First-principles data

At the HSE06 on r²SCAN geometries level, a Zn atom (neighbours O at 1.87, 1.94, 1.95 and 2.06 Å; nearest metal Ga at 2.87 Å; 3.35 Å from the defect) at interstitial H (charge 0; as H on metal; nearest metals Zn at 1.8 Å, Zn at 1.8 Å, Zn at 2.5 Å, Zn at 2.6 Å and Ga at 2.8 Å) in InGaZnO₄ (amorphous, low density, 5.53 g/cm³) (remark: a learned potential made the glass; the structure isn't a minimum in HSE06; this form is never the stable one in HSE06) shows a s-orbital spin population in the atom's PAW sphere of -0.001 electrons, a p spin population ρp inside the atom's PAW sphere of 0.000 electrons and an on-site d spin population (PAW sphere) of 0.004 electrons.